Simulation summary

Formula, Space group, System, Functional, Remark, Result
C2H4 adsorbed on bare Co(0001), -, "coverage 1.19 per nm², intact", vdW-DF2, the same calculation in r2SCAN+rVV10 missed its lab check, "energy of adsorption, negative when adsorption is favorable -0.32 eV"
"aqueous conversion of [MoO(OH)3(H2O)] (trigonal bipyramidal, doublet) to [MoO(OH)3(H2O)2] (octahedral, doublet)", -, balanced by liquid water, ωB97M-V/SMD//B3LYP-D4 with 12 explicit outer waters and a learned potential's vibrations, not checked against measurements; unsure by about 10 kJ/mol, standard Gibbs free energy change at 25 °C 7.0 kJ mol⁻¹
interstitial H in amorphous In-Ga-Zn oxide (In:Ga:Zn = 1:3:6), -, mean over 3 sites with 1 Ga + 2 Zn around the hydroxyl's O, HSE06, a learned potential made the glass; not checked against measurements, "lowest single-hop barrier, charge +1, proton hopping to another O 0.63 eV"
a free-standing (100) film of 6 cation layers cut from non-polar orthorhombic (Pbcn) Hf0.5Zr0.5O2, -, "indexed on a 4.9 × 5.7 × 5.2 Å cell, Hf and Zr in alternate planes, with 2 H2O taken up on each face per 30 Å² cell", LDA on r2SCAN+rVV10 geometries, the same calculation in r2SCAN+rVV10 missed its lab check, "γ_surf (mean of both faces, relative to the crystal and free H2O at 0 K) -0.37 J/m^2; [E(slab + n H₂O) − E(bare slab) − n E(H₂O)]/n -2.244 eV"
transition state for MoCl₅ + Si(OH)(OSiH₃)₃ → Mo(OSi(OSiH₃)₃)Cl₄ + HCl in the gas phase, -, doublet path; second reactant: a molecular model of a lone silanol; surface modeled: silica, ωB97X-D3(BJ), -, d(H–Cl) of the forming bond 1.48 angstrom; Mayer bond order (MBO) of the H–Cl bond being formed 0.59
interstitial O₂ molecule in amorphous In-Ga-Zn oxide (In:Ga:Zn = 1:3:2), -, -, r2SCAN, "a learned potential made the glass; not checked against measurements, and a related check on crystals missed", standard deviation over sites beside voids of the effective correlation energy U 0.35 eV
otherwise H-covered GaN(0001), -, "reaction Ga(CH3)3(g) + NH2* → NH(Ga(CH3)2)* + CH4(g) (exchange with a surface group; the two bonds swap partners) at a surface Ga atom, H on three top atoms in four, a neighbouring Ga bears H, 1.05 nm² cell", ωB97M-V//r2SCAN+rVV10, not checked against measurements; other bonds change too; the surface rearranged as it relaxed, "overall reaction energy, from separated reactants to separated products -0.97 eV; reaction energy excluding product desorption (separated reactants to adsorbed products) -1.15 eV; energy required to desorb the gaseous product 0.17 eV"
Cu atom dissolved interstitially in amorphous La₂O₃, -, "charge +1, Fermi level at mid-gap, mean over cells' lowest sites", HSE06 on r2SCAN geometries, not checked against measurements; a learned potential made the glass; the glass settled further in some cells, E_sol vs. isolated Cu atom -3.17 eV
bare amorphous InGaZnO4, -, "Cl atom (bonded to Ti) of intact adsorbed TiCl4, coverage 0.86 per nm²", r2SCAN ΔSCF on r2SCAN+rVV10 geometries, "not checked against measurements; one small patch, and a learned potential made the glass", "chemical shift ΔEb of the chlorine 2p3/2 binding energy relative to chlorine bonded to titanium in TiCl₄ vapour -1.82 eV; Cl 2p3/2 XPS shift due to initial-state effects, relative to Ti-bound Cl in TiCl₄ vapor -0.43 eV; final-state effect on the Cl 2p3/2 core-electron binding energy shift from Cl bonded to Ti in gaseous TiCl₄ -1.39 eV"
the gas-phase reaction [GaMe2(OtBu)]2 → 2 GaMe2(OtBu), -, -, PBE0-D3(BJ), not checked against measurements, dissociation enthalpy (T = 298 K) 194.5 kJ mol⁻¹; entropy change of the reaction at 298 K and 1 bar 237 J/(mol K)
Ge dangling bond backed by two O and one Ge near the GeO₂/Ge(001) interface (model 2), -, "1.1 Å into the amorphous GeO2 from interface 1, total charge +1, reaction: Ge-H + H on an anion → bare Ge + H2", HSE06, one path at one site in one model; the bonds that change differ from those named; not checked against measurements, "energy of the initial state with respect to a lone neutral dangling bond, a free H₂ molecule and a hole at the Ge VBM -1.52 eV; ΔETS relative to a lone neutral dangling bond, H₂ gas and a hole at Ev of Ge 0.01 eV; EFS relative to isolated DB⁰ + H₂(g) + h⁺ at the Ge VBM -0.56 eV"
clean NiSi(010) slab (Miller indices referred to the Pnma cell with b shortest), -, "F atom (in CF; bonded to C) of reacted CF2 (split into CF (on Ni and Si) and F (on Si)), coverage 0.89 per nm²", r2SCAN+rVV10, "the thin slab distorts; the surface is metastable, as it has a lower form; other products may be lower", bonded F–C distance 1.37 angstrom; height h above the top non-H atom of the adsorbate-free slab 2.3 angstrom
dissociation of adsorbed BH₃ into adsorbed BH₂ and H on F-precovered Ir(111) (7.8 F atoms per nm²), -, 1.03 nm² cell, RPBE//rev-vdW-DF2, no saddle was found on the path, proposed-path barrier height above the adsorbed initial state 0.28 eV; energy of the highest point on the proposed reaction path with respect to the isolated adsorbed products 0.08 eV
amorphous In-Ga-Zn oxide (In:Ga:Zn = 3:1:2), -, "O atom (bonded to 3 In and 1 Zn at 2.05 to 2.16 Å), defect-free, quenched sample 3", LAK on r2SCAN geometries, such values missed their lab check; a learned potential made the glass, ¹⁷O quadrupole coupling C_Q (eQV_zz/h) 2.46 MHz
dissociation of adsorbed C₂H₂ into 2 adsorbed CH on Ru/Si-terminated CsCl-type RuSi(110), -, -, rev-vdW-DF2, -, "r‡(C–C), breaking bond 1.99 angstrom; transition-state imaginary-mode wavenumber with immobile slab atoms, sign dropped 550 cm^-1; q_Bader(ads) at the TS -1.87 e; zero-point energy correction to the forward activation energy -0.08 eV"
bond cleavage in isolated Mo(CO)₅(PF₃)⁻ giving Mo(CO)₅⁻ + PF₃, -, -, ωB97M-V//ωB97X-D3(BJ), not checked against measurements, ΔE of dissociation at 0 K 0.32 eV
H interstitial in 1:2:1 (In:Ga:Zn) amorphous In-Ga-Zn oxide, -, "mean over 5 sites with 1 Ga + 1 Zn around the hydroxyl's O, Fermi level at the conduction band minimum, against ½H2", HSE06, a learned potential made the glass; not checked against measurements, formation energy of the defect in the +1 charge state -0.36 eV
"Cl atom transfer from adsorbed AlHCl₂ to the Al-terminated RuAl(100) surface, leaving AlHCl*", -, -, harmonic transition-state theory on optB88-vdW//rev-vdW-DF2, the same calculation in rev-vdW-DF2 missed its lab check on barriers, "200 °C forward rate constant, log10(k/s⁻¹) 7.0; 300 °C forward rate constant, log10(k/s⁻¹) 8.0; 400 °C forward rate constant, log10(k/s⁻¹) 8.8; 300 °C reverse rate constant per site at unit coverages, log10(k/s⁻¹) 10.0; base-10 logarithm of the reactive sticking coefficient at 300 °C 0.0"
isolated neutral Mn–Pd atom pair, -, "lowest electronic state found, spin-unrestricted", scalar-relativistic Hartree-Fock, unlike r2SCAN's, 2M_S at R = 0.6 Å 3; 2M_S at R = 1 Å 3; 2M_S at R = 1.1 Å 3; 2M_S at R = 1.3 Å 5
c-elemental silicon, -, "vacancy–vacancy complex (VSi–VSi), charge +1, spin 1/2, about C2h symmetry, nucleus: Si with 3 Si at 2.33 to 2.34 Å, with the most spin, mean of 2 alike", DD-PBE0 on HSE06 geometries, the ground state is unsure; not the lowest state that a search found; the isotropic part lacks core polarization, isotropic part of the ²⁹Si hyperfine tensor -164 MHz; anisotropic part b of the silicon-29 hyperfine interaction (where A∥ = a + 2b) -32.4 MHz
gaseous IrCp(PH3), -, name: (cyclopentadienyl)(phosphine)iridium, ωB97M-V without VV10//ωB97X-D3(BJ), not checked against measurements, mean static electronic polarizability ⟨α⟩ 18.3 Å^3
bare W(110), -, "reaction Ru(tmm)(CO)3 → C7H5O3Ru* + H* (by C-H scission; Ru(tmm)(CO)3 = tricarbonyl(trimethylenemethane)ruthenium) at a full inhibitor layer of acetylacetone (enol) (bound by Hacac → C5H7O2* + ½ H2; 2.7 per nm²), 1.48 nm² cell, gas at 10 Pa", transition-state theory on rev-vdW-DF2//r2SCAN+rVV10, "not checked against measurements; assumes that the H is carried off; from a constrained structure, not a true saddle; the top may be a constrained point on the way into the layer; with estimated vibrations", "log₁₀ of the net reaction rate per surface site (s⁻¹) at 150 °C, side reactions ignored -30.6; log₁₀ of the net reaction rate per surface site (s⁻¹) at 250 °C, side reactions ignored -25.5; log₁₀ of the net reaction rate per surface site (s⁻¹) at 350 °C, side reactions ignored -22.0"
"interstitial metal atom, Cs, in organosilicate low-k dielectric (SiCOH) with [CH3]/[Si] = 2/3", -, "charge +1, mean over cells' lowest sites", r2SCAN, the glass is a bond-switching model, Cs Bader charge 0.92 e; N↑ − N↓ 0 Bohr magnetons
monoclinic hafnium(IV) oxide, "P2₁/c, monoclinic", "H–F complex (Hᵢ–F_O), on the O site with 3 Hf neighbours at a mean 2.08 Å, net spin 1 μB at charge -1 and 0 μB at charge -2, in a metastable form at charge -2", HSE06, one charge is never the lowest (negative U); one charge would lose its carrier to a band, mass-weighted atomic displacement between the relaxed -1 and -2 charge states 2.31 amu^½ Å; maximum displacement of any atom between the q = -1 and q = -2 geometries 0.15 angstrom
Mo deposition on an Mo(110) substrate by thermal ALD with sequential exposures to Mo(CO)₆ and then NH₃, -, "doses: 10 Pa for 2 s then 100 Pa for 10 s, with 5 s purges", a mean-field microkinetic model on optB88-vdW//rev-vdW-DF2 (worse than guessing on published processes), "this model missed its lab check; the model has no sink for the precursor's carbon, so any that stays limits growth; saturation is unsure, as dense layers rebuild the surface; unlimited, CVD-like growth from an endless supply of gas, with solid C favoured; the precursor alone deposits more if its residues can form a compound", net growth per cycle (GPC) of Mo at 300 °C 13000 atoms/nm²
cubic magnesium monoxide, "Fm3̄m, cubic", "in shear on (111) along [11-2], other stresses relaxed", r2SCAN, -, minimum eigenvalue of the acoustic tensor at 14% shear strain 52.3 GPa; minimum eigenvalue of the acoustic tensor at 17.5% shear strain 37.8 GPa
SiH on Co/Si-terminated CoSi(100) in the presence of preadsorbed silicon (12.8 × 10¹⁴ atoms/cm²), -, 1.17 nm² cell, rev-vdW-DF2, "this method missed its lab check on clean surfaces; the surface itself rearranges; the layer rearranges into a higher form than its reference, and a lower one may exist", energy of formation from SiH₄(g) and H₂(g) 0.14 eV; change in E_ads with respect to the pristine surface (positive = less strongly bound) 0.62 eV
Cu(111) (clean surface), -, "surface Cu atom (bonded to 9 Cu, and to O of the adsorbate; 0.1 Å above the adsorbate-free surface's top heavy atom) beside intact adsorbed tBuCOOH, coverage 1.14 per nm²", RPBE ΔSCF on r2SCAN+rVV10 geometries, "its lab check passed, but had no case like this", BE(Cu 2p3/2) relative to the Fermi edge with single-line experimental calibration 932.47 eV; copper 2p3/2 core-electron binding energy shift (ΔCEBE) from the same level in the substrate -0.34 eV
gas-phase reaction Ru(Me-amd)2(CO)2 → Ru(Me-amd)2(CO) + CO, -, "Me-amd: N,N'-dimethylacetamidinate", r2SCAN+rVV10//PBE0-D3(BJ), the same calculation in ωB97M-V missed its lab check, reaction enthalpy ΔrH at T = 298 K 207.6 kJ mol⁻¹
4H-SiC, P63mc, "C on Si's site next to O on C's site, in its lowest form at each charge", HSE06, not checked against measurements, "lowest principal elastic dipole moment at charge 0 (positive sign: defect expands the lattice) -20.3 eV; intermediate eigenvalue of the elastic dipole tensor in charge state 0 (positive for lattice expansion) -18.9 eV; elastic dipole tensor, max. principal value (q = 0, > 0 for expansion) 5.3 eV"
amorphous In-Ga oxide (In:Ga = 2:1), -, "In atom (with a share of the trapped electrons; neighbours O at 2.07, 2.13, 2.17 and 2.34 Å; nearest metal Ga at 2.88 Å; 1.51 Å from the defect) at an O vacancy (charge 0; the missing O was bonded to 2 In and 1 Ga; nearest metals In at 1.5 Å, In at 1.8 Å, Ga at 1.9 Å, Ga at 3.5 Å and In at 3.6 Å)", HSE06 ΔSCF on r2SCAN geometries, not checked against measurements; a learned potential made the glass, In 3d XPS binding energy shift vs. the mean over In atoms in the defect-free film -0.71 eV
the gas-phase ion-pair formation e⁻ + ClF5 → ClF4⁺ + F⁻ + e⁻, -, -, CCSD(T)//ωB97X-D3(BJ), not checked against measurements, thermodynamic threshold (T = 0 K) 9.42 eV